Computed values

Formula	System	Functional	Remark	Segregation energy from an interstitial site in bulk Ir (negative if bound) [eV]
N-doped Σ9 (221)[1-10] symmetric tilt grain boundary of fcc Ir	best interstitial site found, one segregated atom per 0.89 nm² of boundary plane	r2SCAN	this method missed its lab check	-1.14